NaAlTe2 (space group I-42d, No. 122) by r²SCAN+rVV10 => formation energy -0.80 eV/atom
Zr2CuSi (space group Pmc2_1, No. 26) by DFT (r2SCAN) => formation energy -0.61 eV/atom
Sr3Co2Ni4P6 (space group Immm, No. 71) by DFT (r2SCAN) => largest atomic moment 1.11 μB, magnetisation 0.00 T, size of the spin polarisation at Fermi level 0.00 %, lead of parallel spins over the best other order -26 meV per magnetic atom
CaMgMnP2 (space group P3m1, No. 156) by DFT (r2SCAN) => bulk modulus 63 GPa
PdPb2Se (space group R-3m), (0001) surface by r²SCAN+rVV10 => surface energy 0.47 J/m2
Ba2BeP2 (space group Ibam, No. 72) by SCAN => density 4.29 g/cm³
Lu2VO5 (space group P21/m) by r²SCAN+U => density 7.94 g/cm³, energy above competing phases 7 meV/atom
Cs4AgSb2Cl12 (space group P4/mmm, No. 123) by HSEsol => theoretical band gap 0.00 eV
BaIn2BiSb (space group R-3m, No. 166) by r²SCAN+rVV10 => shear modulus 21 GPa, Young's modulus 52 GPa
SrCrSnAs2 (space group Pbcm, No. 57) by DFT (r2SCAN) (remark: the magnetic order is undecided) => largest atomic moment 3.06 μB, magnetisation 0.00 T, size of the spin polarisation at Fermi level 0.00 %, lead of parallel spins over the best other order -1 meV per magnetic atom
AgAsSe3 (space group P2_1, No. 4) by r²SCAN+rVV10 => formation energy 0.01 eV/atom
Bi2PtO6 (space group P2_12_12_1, No. 19), no spin by r²SCAN+rVV10 => density 9.47 g/cm³, cohesive energy 4.16 eV/atom, states at Fermi level 0.027 per eV per atom
Pt2Cr3Te4 (space group P3m1, No. 156) by DFT (r2SCAN) (remark: the magnetic order is undecided) => net magnetic moment 0.44 μB/atom
Na3Zr2ClO6 (space group Cm, No. 8) by DFT (r2SCAN) => net magnetic moment 0.00 μB/atom
Co4GeSi (space group Pmn2_1, No. 31) by DFT (r2SCAN) => largest atomic moment 1.16 μB, magnetisation 0.57 T, size of the spin polarisation at Fermi level 40 %, lead of parallel spins over the best other order 10 meV per magnetic atom
Zr3Mo2Co2Si2 (space group P2_1, No. 4) by DFT (r2SCAN) => density 7.42 g/cm³, energy above competing phases 74 meV/atom, cohesive energy 5.76 eV/atom, states at Fermi level 0.52 per eV per atom